Calculated properties

Cu diffusion along the coincidence interface of Ru(0001) with N-terminated WC-type TaN(0001), matched at 16:13 surface cells, rotated by 13.9°, TaN strained by 2.2% and 2.2% | RPBE (remark: the same calculation in r2SCAN missed its lab check; an idealized interface; not relaxed in its magnetic state) | migration barrier of the pair of substitutional Cu and a vacancy on Ru sites (along [2-1-10]): 1.94 eV | migration barrier of the pair of substitutional Cu and a vacancy on Ru sites (along [01-10]): 1.94 eV
Cu transport along the (10-11)/[1-210] symmetric tilt grain boundary in hexagonal close-packed Ru | RPBE (remark: the same calculation in r2SCAN missed its lab check) | migration barrier of the pair of substitutional Cu and a vacancy on Ru sites (along [1-210]): 1.72 eV | migration barrier of the pair of substitutional Cu and a vacancy on Ru sites (along [10-1-2]): 2.32 eV